Computed values

crystal & space group & case & method & remark & result \\
\hline
WSTe & #187 & V$_{\mathrm{W}}^{0}$ (next to 6 S), 24-atom simulation cell & LDA & doubtful & net spin moment of the cell 0.005 μB \\
In$_{5}$S$_{8}$ & #119 & S$_{\mathrm{i}}^{0}$, supercell of 26 atoms, under sulfur-rich conditions & r2SCAN+D3(BJ)-ATM+SOC & doubtful: it includes the strain energy of another functional's geometry & formation energy -1.19 eV \\